According to r2SCAN+rVV10//rev-vdW-DF2, the reaction Mo(CH2CHCH2)Cp(CO)2(g) + 9 O2(g) → Mo(s) + 10 CO2(g) + 5 H2(g) (remark: this method missed its lab check, putting depositions too far uphill) has an E<sub>elec</sub>(products) − E<sub>elec</sub>(reactants) of -35.57 eV, a reaction free energy at 200 °C with each gas at 1 bar of -38.73 eV, a reaction free energy at 300 °C with each gas at 1 bar of -39.26 eV and a reaction free energy at 400 °C with each gas at 1 bar of -39.80 eV.
At the RPBE//rev-vdW-DF2 level, the reaction Ru(PF3)5(g) + 15 H2(g) → Ru(s) + 5 PH3(g) + 15 HF(g) (remark: this method missed its lab check, putting depositions too far uphill) shows an E<sub>elec</sub>(products) − E<sub>elec</sub>(reactants) of 6.67 eV, a reaction free energy at 200 °C with each gas at 1 bar of 3.22 eV, a reaction free energy at 300 °C with each gas at 1 bar of 2.31 eV and a reaction free energy at 400 °C with each gas at 1 bar of 1.43 eV.